PBE predicts that the HfN-gated AlN/GaN heterostructure (ε = −2.4%, barrier thickness 8 ML, In at channel plane 4) (remark: planes in order from the GaN) has a sheet density of 31.5 10¹²/cm², a mean barrier height of 1.50 eV, a least buckling of a nitride plane of 0.61 Å, a depth of the electron gas of 8.08 Å and a subband splitting of 1.17 eV. LDA gives Zr on nitride planes Al·Al·Al·Al·Al·Ga·Ga·Ga·Ga·Ga on GaN at +0.5% strain (remark: planes in order from the GaN) a sheet density of 11.8 10¹²/cm², a mean barrier height of 1.20 eV, a least buckling of a nitride plane of 0.54 Å, a depth of the electron gas of 13.5 Å and a subband splitting of 0.298 eV. DFT-PBEsol gives TiC on GaN with a 14-plane AlN interlayer (strain −2.4%, indium in plane no. 2 of the channel) (remark: planes in order from the GaN) a sheet density of 18.8 10¹²/cm², a mean barrier height of 2.34 eV, a least buckling of a nitride plane of 0.60 Å, a depth of the electron gas of 3.62 Å and a subband splitting of 1.06 eV. LDA predicts that NbN on nitride planes Al·Al·Al·Al·Al·Al·Al·Al·Ga on GaN at −1.5% strain, In in channel plane 3 (remark: planes in order from the GaN) has a sheet density of 25.5 10¹²/cm², a mean barrier height of 1.85 eV, a least buckling of a nitride plane of 0.57 Å, a depth of the electron gas of 5.53 Å and a subband splitting of 1.13 eV. DFT-PBEsol predicts that NbC on nitride planes Al·Al·Al·Al·Al·Al·Al·Al·Al·Al·Al on GaN at +0% strain, In in channel plane 5 (remark: planes in order from the GaN) has a sheet density of 19.7 10¹²/cm², a mean barrier height of 1.97 eV, a least buckling of a nitride plane of 0.56 Å, a depth of the electron gas of 9.65 Å and a subband splitting of 0.865 eV. PBE predicts that TiN on nitride planes Al·Al·Al·Al·Al·Al·Al·Al·Al on GaN at −1.1% strain, In in channel plane 2 (remark: planes in order from the GaN) has a sheet density of 19.9 10¹²/cm², a least buckling of a nitride plane of 0.59 Å, a depth of the electron gas of 3.80 Å and a subband splitting of 0.921 eV. PBE gives Ti on nitride planes Al·Al·Al·Ga·Al·Al·Al on GaN at −2.4% strain, In in channel plane 2 (remark: planes in order from the GaN) a sheet density of 14.2 10¹²/cm², a mean barrier height of 1.56 eV and a depth of the electron gas of 3.83 Å. PBE predicts that TaC on nitride planes Al·Al·Al·Al·Al·Al·Al·Al·Al·Al·Al·Al on GaN at −2% strain, In in channel plane 2 (remark: planes in order from the GaN) has a sheet density of 21.2 10¹²/cm², a mean barrier height of 2.12 eV, a least buckling of a nitride plane of 0.60 Å, a depth of the electron gas of 3.79 Å and a subband splitting of 1.01 eV. PBE gives Hf on nitride planes Al·Al·Al·Al·Al·Al·Al·Al·Al·Al·Al·Al on GaN at −1% strain (remark: planes in order from the GaN) a sheet density of 28.4 10¹²/cm², a mean barrier height of 1.38 eV, a least buckling of a nitride plane of 0.59 Å, a depth of the electron gas of 11.2 Å and a subband splitting of 0.333 eV.